DFT results

HSE06 run on zincblende zinc selenide, point defect As_Se, total magnetization (μB): 0 for q = +1, 1 for q = 0 (remark: from an extrapolated curve; such values missed their lab check) finished: structural relaxation energy of the q = +1 state from the atomic positions of the q = 0 state = 0.47 eV
r2SCAN+rVV10 run on AlN in the NaCl (B1) structure containing 12.5% beryllium and 12.5% zirconium on the metal sites, relaxed lattice parameters and positions (zero stress), one Al₃₆Be₆Zr₆N₄₈ SQS, no configurational averaging finished: effective coordination number (ECN) of Al = 5.8, average length of bonds to Al = 2.032 Å, effective coordination number (ECN) of Zr = 5.7, average length of bonds to Zr = 2.148 Å, effective coordination number (ECN) of Be = 3.0, average length of bonds to Be = 1.734 Å
rev-vdW-DF2 run on unmodified copper (100), ordered monolayer of the carboxylic acid C13H23F3O2 (R-COOH → RCOO* + ½ H2, R = 12,12,12-trifluorododecyl), 4.51 molecules per square nanometre, with 2 in the computational cell finished: total number of gauche linkages in the tails = 0 per cell, mean number of surface anchoring bonds = 2.5 per molecule, average O–Cu bond length (molecule–surface) = 2.04 Å
HSE06 on r2SCAN geometries run on amorphous indium-zinc oxide (1:5 In:Zn), O atom (bonded to 1 In and 3 Zn; 2.96 Å from the defect) at an O vacancy holding one H (charge -1; as H on metal; the missing O was bonded to 1 In and 3 Zn; nearest metals Zn at 1.9 Å, Zn at 2.0 Å, Zn at 2.1 Å, In at 2.6 Å and Zn at 3.1 Å) (remark: such values missed their lab check; a learned potential made the glass; metals trap two of the electrons, and in HSE06 such forms are almost never as stable as charge +1) finished: ¹⁷O quadrupole coupling constant (C_Q) = 2.68 MHz
LAK on r2SCAN geometries run on AlSb (F-43m) at a substitutional C doping level of 2.7×10²⁰ cm⁻³ (Al-site dopant fraction x = 1.56%), periodic dopant array, charge state q = 0, cell fixed to the undoped r2SCAN+rVV10 lattice, no SOC (remark: not checked against measurements) finished: relative conduction band velocity at EF assuming one electron per dopant (doped over undoped, with the dopant-array band-folding correction) = 0.87, unfolded conduction-band spectral weight at the Fermi level expected for one electron per dopant = 69 %, site-projected CB weight on C (at the filling level for 1 electron/dopant) = 6.5 %, projected weight of the undoped conduction band on the atom to be replaced, at the level one electron per dopant would reach = 0.7 %
DD-PBE0 on HSE06 geometries run on 4H-silicon carbide, (Mg_Si + Fᵢ) complex, 4H polytype, charge +1, spin 1, on the quasi-cubic site of Si, about Cs symmetry, nucleus: C with 3 Si at 1.85 to 1.87 Å and 1 Mg at 2.12 Å, with the most spin, mean of 2 alike finished: isotropic HFCC for ¹³C = 21.4 MHz, ¹³C anisotropic hyperfine parameter b (A∥ = a + 2b) = 24.6 MHz, N↑ − N↓ in the atom's Voronoi cell = 0.513 electrons
HSE06 run on Zn on Al's site near the interface of amorphous Al2O3 on amorphous In3GaZn2O8, 1.2 Å into the amorphous Al2O3 from interface 2, at a site bonded to 4 O (remark: one site in one model; a metastable level; this method missed its lab check; includes rebonding) finished: E − EV of amorphous In₃GaZn₂O₈ for the vertical 0 → -1 transition = 2.22 eV, structural relaxation energy after vertical charging, q = 0 to q = -1 = 1.55 eV, configuration-coordinate difference ΔQ between the 0 and -1 charge states = 5.7 amu^½ Å
HSE06 on r2SCAN geometries run on amorphous gallium-zinc oxide (1:5 Ga:Zn), O atom (bonded to 4 Zn; 3.42 Å from the defect) at an O vacancy holding two H (charge 0; as two H on metals; the missing O was bonded to 1 Ga and 3 Zn; nearest metals Zn at 1.6 Å, Ga at 2.0 Å, Zn at 2.2 Å, Zn at 2.3 Å and Ga at 3.3 Å) (remark: such values missed their lab check; a learned potential made the glass) finished: ¹⁷O quadrupole coupling constant (C_Q) = 1.72 MHz